Calculations on SrAuAs (space group P6$_3$/mmc, hexagonal) with hybrid DFT (HSE06) (remark: doubtful: it includes the strain energy of another functional's geometry) yield a heat of formation of -1.0 eV/atom.